Simulation summary

ullmannite-type PdSbS [P213]
functional: r²SCAN+rVV10
shear modulus: 38 GPa
Young's modulus: 102 GPa

Sc4Sb3Se [R-3m, #166]
functional: DFT (r2SCAN)
shear modulus: 45 GPa
Young's modulus: 111 GPa

kagome-staircase nickel orthovanadate
functional: DFT (r2SCAN)
shear modulus: 72 GPa
Young's modulus: 185 GPa

Cu2LiPSe4 [Pmn21, #31]
functional: r²SCAN+rVV10
shear modulus: 22 GPa
Young's modulus: 59 GPa